Computed values

Within harmonic transition-state theory on RPBE//rev-vdW-DF2, SiH2CH3* → CH3* + SiH2* on Si-terminated NiSi2(111) is found to have a log10 of the forward rate constant in s⁻¹ (200 °C) of -3.6, a log10 of the forward rate constant in s⁻¹ (300 °C) of -0.9, a log10 of the forward rate constant in s⁻¹ (400 °C) of 1.0 and a log10 of the backward rate constant in s⁻¹ (300 °C, per site at unit coverages) of 0.0. CF3C(O)O* → CF2C(O)O* + F* on Ru(0001) was studied in harmonic transition-state theory on RPBE//rev-vdW-DF2, where its log10 of the forward rate constant in s⁻¹ (200 °C) equals -0.9, its log10 of the forward rate constant in s⁻¹ (300 °C) equals 1.5, its log10 of the forward rate constant in s⁻¹ (400 °C) equals 3.2 and its log10 of the backward rate constant in s⁻¹ (300 °C, per site at unit coverages) equals 2.9. the reaction NbH2* → NbH* + H* on Si-terminated NbSi2(10-12) was studied in harmonic transition-state theory on optB88-vdW//rev-vdW-DF2 (remark: the same calculation in rev-vdW-DF2 missed its lab check on barriers; the surface itself rearranges), where its log10 of the forward rate constant in s⁻¹ (200 °C) equals 8.5, its log10 of the forward rate constant in s⁻¹ (300 °C) equals 9.3, its log10 of the forward rate constant in s⁻¹ (400 °C) equals 9.9 and its log10 of the backward rate constant in s⁻¹ (300 °C, per site at unit coverages) equals 9.8. CCCC* → 2 C2* on Co/Si-terminated CoSi(100) was studied in harmonic transition-state theory on RPBE//rev-vdW-DF2, where its log10 of the forward rate constant in s⁻¹ (200 °C) equals -1.5, its log10 of the forward rate constant in s⁻¹ (300 °C) equals 0.8, its log10 of the forward rate constant in s⁻¹ (400 °C) equals 2.5 and its log10 of the backward rate constant in s⁻¹ (300 °C, per site at unit coverages) equals 0.9. Within harmonic transition-state theory on rev-vdW-DF2, the surface step CHCHCHCHC(ads) → CHCHCHCH(ads) + C(ads) on C54-phase TiSi2(111) with Si termination (remark: this method missed its lab check on barriers; the surface itself rearranges) is found to have a log10 of the forward rate constant in s⁻¹ (200 °C) of 2.9, a log10 of the forward rate constant in s⁻¹ (300 °C) of 4.5, a log10 of the forward rate constant in s⁻¹ (400 °C) of 5.7 and a log10 of the backward rate constant in s⁻¹ (300 °C, per site at unit coverages) of 5.6. the reaction ScI3* + H* → ScI2* + HI* on Sc/Si-terminated ScSi(010) (axes c < a < b) was studied in harmonic transition-state theory on RPBE//rev-vdW-DF2 (remark: close to its periodic image, so may depend on the cell's size; no saddle, and the path may rise further), where its log10 of the forward rate constant in s⁻¹ (200 °C, per site at unit coverages) equals -15.6, its log10 of the forward rate constant in s⁻¹ (300 °C, per site at unit coverages) equals -10.5, its log10 of the forward rate constant in s⁻¹ (400 °C, per site at unit coverages) equals -6.9 and its log10 of the backward rate constant in s⁻¹ (300 °C, per site at unit coverages) equals 12.3. Within harmonic transition-state theory on RPBE//rev-vdW-DF2, the reaction Al(iPr-amd)(CH3)* → Al(iPr-amd)* + CH3* on Al/Ni-terminated NiAl(110) (iPr-amd: N,N'-diisopropylacetamidinate) is found to have a log10 of the forward rate constant in s⁻¹ (200 °C) of 9.1, a log10 of the forward rate constant in s⁻¹ (300 °C) of 9.9, a log10 of the forward rate constant in s⁻¹ (400 °C) of 10.4 and a log10 of the backward rate constant in s⁻¹ (300 °C, per site at unit coverages) of 9.1. the reaction of adsorbed Al(CH3)3Cl with adsorbed RhCl2 to form adsorbed Al(CH3)2Cl and Rh(CH3)Cl2 on Rh(111) was studied in harmonic transition-state theory on RPBE//rev-vdW-DF2 (remark: a pose with a barely broken bond is lower; only an estimate, as no saddle converged; further bonds break past the saddle), where its log10 of the forward rate constant in s⁻¹ (200 °C, per site at unit coverages) equals 9.1, its log10 of the forward rate constant in s⁻¹ (300 °C, per site at unit coverages) equals 9.6 and its log10 of the forward rate constant in s⁻¹ (400 °C, per site at unit coverages) equals 10.0.